According to DFT (r2SCAN), the hcp Ru (11-24)[1-100] symmetrical tilt grain boundary containing Zn (substitutional at Ru site, 3.1 solute atoms/nm²) has a shortest Zn-Ru distance of 2.74 Å, a Bader charge of the Zn solute of 0.31 e and an expansion normal to the boundary, relative to the clean one of 0.02 Å.